Calculated properties

The etch step SF6(g) → 4 F (each on 3 Mo) + SF2 (on 2 Mo) (SF6 breaking its S-F bond) on bare Mo(110) (1.12 nm² cell) was studied in r2SCAN+rVV10, where its TS Bader partial charge on the reacting Mo atom equals 0.06 e, its TS Bader partial charge on the reacting S atom equals 3.73 e and its TS Bader partial charge on the reacting F atom equals -0.67 e.